## TaAs (space group P-6m2)
DFT (r2SCAN) results
phonon-limited resistivity at 300 K along the most conductive direction (r2SCAN): 13.54 uOhm cm
ratio of the largest to the smallest principal resistivity calculated with r2SCAN: 2.68
r2SCAN electron-phonon resistivity at 77 K in the Ziman approximation: 3.30 uOhm cm
r2SCAN relative temperature coefficient of the electron-phonon resistivity, d(ln ρ)/dT, at 300 K: 0.37 % per K
electron transport lifetime τ_tr at 300 K (Drude model, r2SCAN): 57.6 fs
intraband plasma energy at the r2SCAN level: 1.91 eV